DFT results

Compound, System, Theory, Remark, Result
a-In–Ga–Zn–O with cation ratio In:Ga:Zn = 1:4:1, "O atom (bonded to 1 In and 2 Ga; 3.15 Å from the defect) at interstitial H (charge +1; as a hydroxyl; nearest metals Zn at 2.4 Å, Ga at 2.6 Å, In at 2.7 Å, Ga at 2.9 Å and Ga at 3.3 Å)", LAK on r2SCAN geometries, such values missed their lab check; a learned potential made the glass, ¹⁷O C_Q 4.80 MHz
a-In–Ga–Zn–O with cation ratio In:Ga:Zn = 1:3:2, "O atom (bonded to 2 Ga and 1 Zn; 2.20 Å from the defect) at an O vacancy (charge +2; the missing O was bonded to 1 In, 1 Ga and 2 Zn; nearest metals Ga at 1.9 Å, Zn at 2.3 Å, Zn at 2.3 Å, In at 2.8 Å and Zn at 3.4 Å)", LAK on r2SCAN geometries, such values missed their lab check; a learned potential made the glass, ¹⁷O C_Q 4.96 MHz
amorphous Ga-Zn oxide (Ga:Zn = 5:1), "O atom (bonded to 3 Ga; 3.20 Å from the defect) at interstitial H (charge +1; as a hydroxyl; nearest metals Ga at 2.4 Å, Ga at 2.4 Å, Ga at 2.5 Å, Ga at 2.9 Å and Zn at 3.1 Å)", HSE06 on r2SCAN geometries, such values missed their lab check; a learned potential made the glass, ¹⁷O C_Q 5.93 MHz
a-In–Ga–Zn–O with cation ratio In:Ga:Zn = 3:2:1, "O atom (bonded to 2 In, 1 Ga and 1 Zn; 3.77 Å from the defect) at an O vacancy with one H 2.9 Å away (charge -1; as H on metal; the missing O was bonded to 1 In, 1 Ga and 2 Zn; the metals nearest to the vacant site are Ga at 1.7 Å, In at 1.9 Å, Zn at 2.2 Å, Zn at 2.3 Å and In at 3.6 Å)", HSE06 on r2SCAN geometries, "such values missed their lab check; a learned potential made the glass; it may ionize in a larger cell; metals trap two of the electrons, and in HSE06 such forms are almost never as stable as charge +1", ¹⁷O C_Q -3.02 MHz
melt-quenched amorphous InGaZnO₄ (quench rate 270 K/ps), "O atom (bonded to 1 In, 1 Ga and 2 Zn; 3.17 Å from the defect) at interstitial H (charge -1; as a hydroxyl; nearest metals In at 2.4 Å, In at 2.6 Å, Zn at 2.6 Å, Zn at 2.8 Å and Ga at 2.9 Å)", LAK on r2SCAN geometries, "such values missed their lab check; a learned potential made the glass; it may ionize in a larger cell; metals trap two of the electrons, and in HSE06 such forms are almost never as stable as charge +1; includes a lasting rearrangement of the glass", ¹⁷O C_Q -3.16 MHz
amorphous In-Zn mixed oxide with a molar In-to-Zn ratio of 1:2, "O atom (bonded to 1 In and 3 Zn at 1.96 to 2.16 Å), defect-free, melt-quenched sample 4", HSE06 on r2SCAN geometries, such values missed their lab check; a learned potential made the glass, ¹⁷O C_Q -1.68 MHz
amorphous Ga-Zn mixed oxide with a molar Ga-to-Zn ratio of 2:1, "O atom (bonded to 2 Ga and 1 Zn; 2.79 Å from the defect) at interstitial H (charge -1; as H on metal; nearest metals Ga at 1.5 Å, Zn at 2.2 Å, Ga at 2.7 Å, Ga at 3.2 Å and Zn at 3.7 Å)", r2SCAN meta-GGA, such values missed their lab check; a learned potential made the glass; usually not the lowest form at this charge, ¹⁷O C_Q 5.11 MHz; quadrupole asymmetry parameter η 0.53
amorphous Ga-Zn mixed oxide with a molar Ga-to-Zn ratio of 1:2, "O atom (bonded to 1 Ga and 2 Zn; 3.98 Å from the defect) at an O vacancy with one H 2.1 Å away (charge +1; as H on metal; the missing O was bonded to 3 Ga; the metals nearest to the vacant site are Ga at 1.9 Å, Ga at 2.2 Å, Ga at 2.4 Å, Zn at 2.6 Å and Zn at 2.7 Å)", HSE06 on r2SCAN geometries, such values missed their lab check; a learned potential made the glass, ¹⁷O C_Q 5.28 MHz
amorphous In-Ga mixed oxide with a molar In-to-Ga ratio of 2:1, "O atom (bonded to 2 In and 1 Ga at 1.84 to 2.20 Å), defect-free, melt-quenched sample 6", HSE06 on r2SCAN geometries, such values missed their lab check; a learned potential made the glass, ¹⁷O C_Q 3.76 MHz
amorphous In-Ga mixed oxide with a molar In-to-Ga ratio of 1:5, "O atom (neighbours Ga at 1.93 Å (which has 5 O), Ga at 1.96 Å (4 O), In at 2.10 Å (6 O), In at 2.28 Å (6 O); 3.58 Å from the defect) at an O vacancy (charge +2; the missing O was bonded to 3 Ga; nearest metals Ga at 1.6 Å, Ga at 2.4 Å, Ga at 3.1 Å, In at 3.3 Å and Ga at 3.6 Å)", HSE06 on r2SCAN geometries, such values missed their lab check; a learned potential made the glass; includes a lasting rearrangement of the glass, ¹⁷O C_Q 3.96 MHz; quadrupole asymmetry parameter η 0.18
amorphous In-Zn oxide (In:Zn = 1:3), "O atom (bonded to 1 In and 3 Zn; 2.86 Å from the defect) at interstitial H (charge -1; as a hydroxyl; nearest metals Zn at 2.4 Å, Zn at 2.7 Å, Zn at 2.7 Å, In at 2.8 Å and In at 2.9 Å)", r2SCAN meta-GGA, "such values missed their lab check; a learned potential made the glass; it may ionize in a larger cell; metals trap two of the electrons, and in HSE06 such forms are almost never as stable as charge +1; includes a lasting rearrangement of the glass", ¹⁷O C_Q 1.86 MHz; quadrupole asymmetry parameter η 0.87
amorphous In-Ga-Zn oxide (In:Ga:Zn = 1:2:1), "O atom (bonded to 2 Ga and 1 Zn; 3.72 Å from the defect) at an O vacancy holding one H (charge +1; as H on metal; the missing O was bonded to 1 In, 1 Ga and 1 Zn; nearest metals Ga at 1.8 Å, Zn at 2.3 Å, In at 2.6 Å, Ga at 3.2 Å and Zn at 3.3 Å)", LAK on r2SCAN geometries, such values missed their lab check; a learned potential made the glass, ¹⁷O C_Q 5.17 MHz
a-In–Ga–Zn–O with cation ratio In:Ga:Zn = 10:1:1, "O atom (bonded to 3 In and 1 Zn at 1.99 to 2.49 Å), defect-free, melt-quenched sample 7", r2SCAN meta-GGA, such values missed their lab check; a learned potential made the glass, ¹⁷O C_Q 3.80 MHz; quadrupole asymmetry parameter η 0.41
amorphous Ga-Zn mixed oxide with a molar Ga-to-Zn ratio of 1:1, "O atom (bonded to 2 Ga and 2 Zn; 3.38 Å from the defect) at an O vacancy holding two H (charge +2; as one H on metal and a hydroxyl; the missing O was bonded to 2 Ga and 1 Zn; nearest metals Ga at 1.5 Å, Zn at 2.4 Å, Ga at 2.5 Å, Zn at 3.1 Å and Zn at 3.3 Å)", HSE06 on r2SCAN geometries, "such values missed their lab check; a learned potential made the glass; the sign means little, as η is near 1", ¹⁷O C_Q 1.98 MHz
amorphous In-Ga mixed oxide with a molar In-to-Ga ratio of 1:2, "O atom (bonded to 2 In and 2 Ga; to 2 In and 1 Ga without the defect; 2.43 Å from the defect) at an O vacancy holding one H (charge +1; as H on metal; the missing O was bonded to 1 In and 3 Ga; nearest metals Ga at 1.9 Å, Ga at 1.9 Å, Ga at 2.4 Å, In at 2.7 Å and Ga at 3.2 Å)", LAK on r2SCAN geometries, "such values missed their lab check; a learned potential made the glass; the sign means little, as η is near 1", ¹⁷O C_Q 2.49 MHz
a-In–Ga–Zn–O with cation ratio In:Ga:Zn = 1:1:2, "O atom (bonded to 1 Ga and 2 Zn; to 1 Ga and 3 Zn without the defect; 1.80 Å from the defect) at an O vacancy holding two H (charge +2; as one H on metal and a hydroxyl; the missing O was bonded to 2 In and 2 Zn; nearest metals Zn at 1.9 Å, In at 2.2 Å, In at 2.5 Å, Zn at 2.6 Å and Ga at 3.3 Å)", LAK on r2SCAN geometries, such values missed their lab check; a learned potential made the glass, ¹⁷O C_Q 4.16 MHz